DFT results

Q: What does r2SCAN+rVV10 give for a neutral Y atom on Al's site in H-covered AlN(000-1) (3/4 of top-layer atoms capped by H, 1.00 nm² supercell)?
A: The mean length of the Y atom's bonds to the host (in the second atomic layer) is 2.20 Å and the mean length of the Y atom's bonds to the host (in the sixth atomic layer) is 2.32 Å.